* ZrSeTe (P21/m): r²SCAN+D3(BJ) minimum nearest-neighbour distance for Zr 2.679 Å
* hafnium zirconate (No. 14): PBEsol minimum nearest-neighbour distance for Zr 2.093 Å